- ScTaO4 (space group P21/c): DFT (PBEsol) relative permittivity εr (electronic contribution, averaged over directions) 5.349, polarization-averaged long-wavelength refractive index 2.313
- rhombohedral NbSc₂KO₆ (space group R3), lattice parameters set to KLu₂NbO₆ values: r2SCAN+D3(BJ) relative permittivity εr (electronic contribution, averaged over directions) 4.141, polarization-averaged long-wavelength refractive index 2.035, optical anisotropy Δn (ne − no) -0.079
- Sr3AsSb (space group Pmmn): DFT (PBEsol) (remark: doubtful) relative permittivity εr (electronic contribution, averaged over directions) 9.440, polarization-averaged long-wavelength refractive index 3.072
- Ac4N2Se3 (space group C2/m): DFT (PBEsol) (remark: doubtful) relative permittivity εr (electronic contribution, averaged over directions) 7.509, polarization-averaged long-wavelength refractive index 2.740
- orthorhombic Al₃Ga₃P₄As₂ (space group Pmm2): DFT (PBEsol) (remark: doubtful) relative permittivity εr (electronic contribution, averaged over directions) 9.991, average lattice thermal conductivity at room temperature 25.51 W/m·K, isotopically pure lattice thermal conductivity κ_pure at room temperature, averaged over x, y and z 25.88 W/m·K, polarization-averaged long-wavelength refractive index 3.161
- In2Al3GaP6 (space group P1): r2SCAN meta-GGA relative permittivity εr (electronic contribution, averaged over directions) 8.370, polarization-averaged long-wavelength refractive index 2.893
- orthorhombic Al₃P₂Sb (space group Imm2): DFT (PBEsol) (remark: doubtful) relative permittivity εr (electronic contribution, averaged over directions) 9.791, polarization-averaged long-wavelength refractive index 3.129
- rhombohedral CaLiCl₃ (space group R3c): DFT (PBEsol) relative permittivity εr (electronic contribution, averaged over directions) 2.969, polarization-averaged long-wavelength refractive index 1.723, optical anisotropy Δn (ne − no) -0.005
- tetragonal WCaSe₂O₂ (space group I4₁): DFT (PBEsol) (remark: doubtful) relative permittivity εr (electronic contribution, averaged over directions) 9.821, polarization-averaged long-wavelength refractive index 3.134
- AgBS2 (space group I-42d): r2SCAN meta-GGA relative permittivity εr (electronic contribution, averaged over directions) 7.037, polarization-averaged long-wavelength refractive index 2.653, optical anisotropy Δn (ne − no) -0.121
- orthorhombic CaRb₂I₃Cl (space group Immm): r2SCAN meta-GGA relative permittivity εr (electronic contribution, averaged over directions) 2.832, polarization-averaged long-wavelength refractive index 1.683
- orthorhombic Cd₃ZnS₂Te₂ (space group Fmm2): r2SCAN meta-GGA (remark: doubtful) relative permittivity εr (electronic contribution, averaged over directions) 6.750, polarization-averaged long-wavelength refractive index 2.598